Simulation summary

formula  system  functional  remark  average bond length around As [Å]  shortest nearest-neighbour bond length at the arsenic atom [Å]  longest first-neighbour distance around the arsenic atom [Å]  As off-center displacement [Å]  mean undoped-host bond length at the substitution site [Å]
GaN (P63mc) with As on 1.39% of the N sites (6.1×10²⁰ cm⁻³)  periodic array of neutral dopants, at the undoped r2SCAN lattice, site symmetry 3m  r²SCAN  not checked against measurements  2.252  2.249  2.260  0.03  1.948